Calculated properties

Ag2PdZr [I4/mmm, #139]
functional: r2SCAN
formation energy: -0.25 eV/atom